r2SCAN+rVV10 predicts that Hf(NEtMe)4 adsorbed on bare Si0.5Ge0.5(100), with buckled dimers (p(2×2)) (adsorbed without dissociation, 0.41/nm²) (remark: this method missed its lab check; one random arrangement of the alloy) has an adsorbate binding energy E_b (more negative = stronger binding) of -3.85 eV.

GGA-PBEsol predicts that the band of the symmetric Si-Cl stretch of Cl bonded to Si (one mode per cell) at the reacting site after the step O-SiMe3* + SiCl4 → O-SiCl3* + SiMe3Cl (earlier: SiMe3(NMe2) binds at O-H and loses NMe2 as HNMe2) on α-cristobalite SiO2(101) slab bearing 4.9 single silanols (≡Si-OH) per square nanometer of surface (computational cell 1.6 nm² in area) (remark: such values missed their lab check in r2SCAN+rVV10; the product may have lower forms; less sure, as it couples to atoms that were held) has a harmonic normal-mode frequency of 441 1/cm.

GGA-PBEsol predicts that an ordered substitutional alloy with Sc occupying 1/16 of the W sites in W (space group Im-3m, No. 229) (neutral W15Sc supercell, space group Pm-3m) has an average lattice parameter a referred to the host unit cell of 3.161 Å.

PBEsol on HSE06 geometries gives C on the O site next to Al on the Zr site (C_O–Al_Zr) in monoclinic ZrO2 (charge 0, spin 1/2, on the O site with 3 Zr at a mean 2.09 Å, about C1 symmetry, nucleus: Al with 3 O at 1.78 to 1.89 Å and 1 C at 1.95 Å, part of the defect, 1.95 Å from the atom with the most spin) (remark: this charge is never the stable one) a ²⁷Al quadrupolar coupling constant of -13.8 MHz and a spin-up minus spin-down electron count in the atom's Voronoi cell of 0.007 electrons.

a mean-field microkinetic model on rev-vdW-DF2 (worse than guessing on published processes) predicts that Ir thermal ALD (Ir(EtCp)(CHD)/purge/N2H4/purge) on Ir(211) (doses: 10 Pa for 2 s then 100 Pa for 10 s, with 5 s purges, chd: 1,3-cyclohexadiene) (remark: this model missed its lab check; every site acts as a step edge in the model; the precursor already loosens a ligand as it lands; the model has no sink for the precursor's carbon, so any that stays limits growth; no growth of Ir, with solid C favoured; that may be false, as this functional puts deposition too far uphill) has a net per-cycle Ir growth at 100 °C of 0.023 atoms/nm² and a net per-cycle Ir growth at 200 °C of 0.054 atoms/nm².

r2SCAN on HSE06 geometries predicts that Mg on the Si site next to Mg on the Si site (Mg_Si–Mg_Si) in 4H-SiC (4H polytype, charge -1, spin 3/2, on the hexagonal site of Si and the quasi-cubic site of Si, about C1 symmetry, nucleus: Mg with 4 C at 2.05 to 2.17 Å, part of the defect, 2.07 Å from the atom with the most spin) (remark: the isotropic part lacks core polarization) has a ²⁵Mg isotropic hyperfine coupling constant of 1.72 MHz and an anisotropic ²⁵Mg hyperfine coupling constant b (A∥ = a + 2b) of 0.96 MHz.

r²SCAN predicts that a Zn atom (bonded to 5 O; to 4 O without the defect; 3.34 Å from the defect) at an O vacancy (charge +2; the missing O was bonded to 2 In and 2 Zn; nearest metals In at 2.1 Å, In at 2.2 Å, Zn at 2.4 Å, Zn at 2.7 Å and Zn at 3.3 Å) in amorphous In-Zn oxide (In:Zn = 1:1) (remark: such values missed their lab check; a learned potential made the glass) has a ⁶⁷Zn NMR quadrupolar coupling parameter C_Q of 16.1 MHz and a η (EFG) of 0.74.

LAK on r2SCAN geometries gives an O atom (bonded to 3 In; 2.93 Å from the defect) at an O vacancy holding one H (charge +1; as H on metal; the missing O was bonded to 2 In and 2 Zn; nearest metals Zn at 1.8 Å, Zn at 2.0 Å, In at 2.1 Å, In at 3.0 Å and In at 3.7 Å) in amorphous InZnO_x (In/Zn = 2/1) (remark: such values missed their lab check; a learned potential made the glass; includes a lasting rearrangement of the glass) a ¹⁷O quadrupole coupling C_Q (eQV_zz/h) of 3.84 MHz.